Pb2ZrTiO6 (R3m), interstitial Li, with the pure elements as reservoirs by r2SCAN with HSE06 band edges (remark: a lower state may be missing; not checked against measurements) → defect formation energy at mid-gap -1.37 eV, most stable charge state with the Fermi level at midgap 1 e
Ga-Zn-O in the amorphous phase (Ga:Zn at. ratio 5:1), O atom (bonded to 2 Ga and 1 Zn; to 3 Ga and 1 Zn without the defect; 2.88 Å from the defect) at an O vacancy holding one H (charge -1; as H on metal; the missing O was bonded to 3 Ga; nearest metals Ga at 1.6 Å, Ga at 2.1 Å, Ga at 2.2 Å, Zn at 3.2 Å and Ga at 3.6 Å) by LAK on r2SCAN geometries (remark: such values missed their lab check; a learned potential made the glass; metals trap two of the electrons) → oxygen-17 quadrupolar coupling C_Q 5.22 MHz
gaseous Ni(NH2), name: amidonickel by binary-encounter-Bethe (BEB) theory on G0W0 levels//ωB97X-D3(BJ) (remark: not checked against measurements) → total EI cross section (8 eV) 0.0196 Å², total EI cross section (10 eV) 0.465 Å², total EI cross section (12 eV) 1.09 Å², total EI cross section (15 eV) 2.03 Å², total EI cross section (20 eV) 3.48 Å², total EI cross section (30 eV) 5.40 Å²
aqueous conversion of [Hg(C2H4NO2)(OH)(H2O)] (distorted seesaw, singlet, ligand bound by 1 amine N and 1 carboxyl O) to [Hg(C2H4NO2)(OH)(H2O)2] (seesaw, singlet, ligand bound by 1 amine N), balanced by liquid water; ligand, in any protonation state: glycinate by ωB97M-V/SMD//B3LYP-D4 with no outer waters (remark: not checked against measurements) → standard Gibbs energy change (ΔG°, 25 °C) 21.4 kJ mol⁻¹
Al(CH₃)₃Br adsorbed on an aluminum-terminated Al₃Ta(110) slab precovered with 8.6 carbon atoms per nm², 1.4 nm² cell by rev-vdW-DF2 (remark: this method missed its lab check on clean surfaces; the surface itself rearranges; the layer rearranges into a lower form than its reference; may include a further rebuilding of the surface) → E_f (vs. Al(s), HBr(g), CH₄(g), H₂(g)) -1.31 eV, weakening of adsorption relative to the clean surface (positive if weaker) -0.86 eV
InAlP₂:Si (space group P-4m2) with Si substituting 1.56% of P, [Si_P] = 3.4×10²⁰ cm⁻³, ordered alloy, periodic array of neutral dopants, at the undoped r2SCAN lattice by r2SCAN meta-GGA (remark: not checked against measurements) → average relative change in lattice parameter for an unconstrained cell 0.064 %, relative change in lattice parameter c on relaxing the cell 0.224 %, linear strain transverse to c on releasing the cell constraint -0.016 %, dopant-induced linear strain normalized to dopant density 1.89 Å³, calculated lattice-strain component of ΔE_g upon doping -0.005 eV
unsupported (0001) nanosheet of 6 cation layers taken from the wurtzite polymorph of AlN (P6_3mc), 2×2 cell, with 1 × (OH⁻ added on the positive face and H⁺ added on the negative face) per 33 Å² cell by r2SCAN+rVV10 (remark: not checked against measurements; unsure, as the film's gap is nearly or fully closed in r2SCAN+rVV10; includes the effect of the field from its faces' net charge; the bare film is only metastable; it may have no barrier to the lower form; only metastable) → E(products) − E(reactants) per pair of charges put on the faces when the bare slab takes up H₂O -6.370 eV
ALD surface step RuOF₄* + Zn* → RuOF₃* + ZnF* on Ru(0001) with 15.7 nm⁻² of preadsorbed Zn, 1.02 nm² cell by harmonic transition-state theory on r2SCAN+rVV10//rev-vdW-DF2 (remark: the same calculation in rev-vdW-DF2 missed its lab check on clean surfaces' barriers; an adsorbed state may be short-lived; the path may rise further; the barrier may be too low, as DFT didn't follow the whole path; a lower minimum lies just before the saddle; only an estimate, as no saddle converged; may be too fast, as any rise to the separated fragments isn't counted) → log10 of the forward reaction rate per site in s⁻¹ at unit coverages and 200 °C 13.0, log10 of the forward reaction rate per site in s⁻¹ at unit coverages and 300 °C 13.1, log10 of the forward reaction rate per site in s⁻¹ at unit coverages and 400 °C 13.1
amorphous In-Ga-Zn oxide (In:Ga:Zn = 2:1:3), In atom (neighbours O at 2.07, 2.07, 2.12, 2.13 and 2.19 Å; nearest metal Zn at 2.92 Å; 2.51 Å from the defect) at interstitial H (charge +1; as a hydroxyl; nearest metals Ga at 2.5 Å, In at 2.5 Å, Ga at 2.8 Å, Zn at 2.9 Å and In at 2.9 Å) by HSE06 ΔSCF on r2SCAN geometries (remark: not checked against measurements; a learned potential made the glass; without the cell's charged background, about 0.2 eV higher per unit of positive charge) → XPS chemical shift ΔE_b of the In 3d level relative to its mean in the defect-free film 0.14 eV
molybdenum (Mo) (Im3̄m), Y solute by r2SCAN meta-GGA (remark: this method missed its lab check on differences between solutes) → activation energy for vacancy-mediated diffusion at equilibrium, referenced to the most stable site 4.18 eV
a Ga dangling bond (backed by three N) with Mg in place of the Ga near the interface of Si3N4 on the polar faces of GaN, 0.6 Å into the GaN from interface 1, the Ga face, (0001), of GaN against Si3N4 by HSE06 hybrid DFT (remark: one site in one model; the defect moves or rebonds away from this site; this method missed its lab check) → E(0/-2) − E_V, with E_V of GaN 3.19 eV
reaction SiH₃Cl* → SiH₃* + Cl* on Ni/Si-terminated NiSi(111) precovered with 6.9 Cl per nm², 1.16 nm² cell by harmonic transition-state theory on RPBE//rev-vdW-DF2 (remark: the layer rearranges into a higher form than its reference, and a lower one may exist; the surface itself rearranges; DFT didn't follow the whole path) → log10(k_rev/s⁻¹) at 300 °C, per site at unit coverages -2.7